Task: estimate the r2SCAN+rVV10 result for the removal of one surface atom as CuO(g) on copper (100) surface, bare before adsorption, with 23.7 × 10¹⁴ O atoms/cm² adsorbed (1.01 nm² surface cell) (remark: not checked against measurements; a rebuilt layer, which a real surface needn't reach; an upper bound; its electronic state is in doubt; r2SCAN+rVV10's magnetism here may be an artefact).
Answer: removal energy at the easiest site found, with any ligands taken from the surface 5.81 eV

Task: estimate the rev-vdW-DF2//r2SCAN+rVV10 result for the removal of one surface atom as SiH2(g) on Si(111) with a full top-site H termination (one H per top Si atom) after adsorbing 3.5 H per nm² (1.15 nm² surface cell) (remark: not checked against measurements; a rebuilt layer, which a real surface needn't reach; an upper bound).
Answer: removal energy at the easiest site found, with any ligands taken from the surface 3.97 eV

Task: estimate the rev-vdW-DF2//r2SCAN+rVV10 result for the removal of one surface atom as GeH(g) on initially bare Si0.5Ge0.5(100), with buckled dimers (p(2×2)), after adsorbing 1.6 HCl per nm² (1.23 nm² surface cell) (remark: not checked against measurements; an upper bound; one random arrangement of the alloy).
Answer: removal energy at the easiest site found, with any ligands taken from the surface 5.67 eV

Q: What does RPBE//r2SCAN+rVV10 give for the removal of one surface atom as AlCl3(g) on initially clean (0001) facet of α-phase Al2O3 with HCl adsorbed to a surface density of 10.2 × 10¹⁴ molecules/cm² (1.37 nm² surface cell) (remark: not checked against measurements; a rebuilt layer, which a real surface needn't reach; an upper bound)?
A: The removal energy at the easiest site found, with any ligands taken from the surface is 0.13 eV.

Q: What does rev-vdW-DF2//r2SCAN+rVV10 give for the removal of one surface atom as HfF4(g) on initially bare amorphous HfO2, after adsorbing 15.1 HF per nm² (1.20 nm² cell) (remark: not checked against measurements; a rebuilt layer, which a real surface needn't reach; an upper bound; one patch of a glass that a learned potential made)?
A: The removal energy at the easiest site found, with any ligands taken from the surface is 2.51 eV.

Q: What does RPBE//r2SCAN+rVV10 give for the removal of one surface atom as H2O(g) on OH-terminated amorphous SiO2 (restructured, HCl uptake of 0.7 molecules nm⁻²) (1.45 nm² surface cell) (remark: not checked against measurements; an upper bound; one patch of a glass that a learned potential made)?
A: The removal energy at the easiest site found, with any ligands taken from the surface is 0.32 eV.

Task: estimate the r2SCAN+rVV10 result for the removal of one surface atom as ZnF2(g) on initially bare wurtzite ZnO(10-10), after adsorbing 8.9 HF per nm² (1.34 nm² cell) (remark: not checked against measurements; a rebuilt layer, which a real surface needn't reach; an upper bound).
Answer: removal energy at the easiest site found, with any ligands taken from the surface 3.21 eV

Q: What does r2SCAN+rVV10 give for the removal of one surface atom as MgBr2(g) on clean (100) surface of MgO following HBr adsorption to a coverage of 5.7 molecules/nm² (1.41 nm² surface cell) (remark: not checked against measurements; a rebuilt layer, which a real surface needn't reach; an upper bound)?
A: The removal energy at the easiest site found, with any ligands taken from the surface is 2.87 eV.

Task: estimate the RPBE//r2SCAN+rVV10 result for the removal of one surface atom as AlCl3(g) on aluminum (110) surface, bare before adsorption, with 8.9 × 10¹⁴ Cl atoms/cm² adsorbed (0.90 nm² surface cell) (remark: not checked against measurements; a rebuilt layer, which a real surface needn't reach; an upper bound).
Answer: removal energy at the easiest site found, with any ligands taken from the surface 0.20 eV

Task: estimate the rev-vdW-DF2//r2SCAN+rVV10 result for the removal of one surface atom as AlF3(g) on AlN(10-10), with one F on each top Al and one H on each top N, after adsorbing 4.3 HF per nm² (0.93 nm² surface cell) (remark: not checked against measurements; a rebuilt layer, which a real surface needn't reach; an upper bound).
Answer: removal energy at the easiest site found, with any ligands taken from the surface 2.31 eV